Computed values

crystal & system & functional & remark & stable defect charge at E$_{F}$ − E$_{V}$ = 0, with E$_{V}$ that of GaAs [e] & equilibrium charge state with E$_{F}$ at the conduction band edge of GaAs [e] \\
\hline
Ga dangling bond (backed by two As and one O) with Si in place of the Ga near the interface of Al2O3 on Ga-terminated GaAs(001) & within GaAs at 0.5 Å from interface 2, formed by Al$_{2}$O$_{3}$ and the lower GaAs(001) surface ending in a cation plane & TASK & one site in one model; shallow levels aren't counted & 1 & 0.00 \\